Computed values

| formula | symmetry | case | functional | defect's formation energy in mid-gap, under the growth that favours it [eV] | interstitial's formation energy in mid-gap, from its element [eV] |
|---|---|---|---|---|---|
| AuO | C2/m | magnesium at an interstitial site | the study of a defect (r²SCAN+rVV10, against HSE06's band edges) | 2.52 | -3.38 |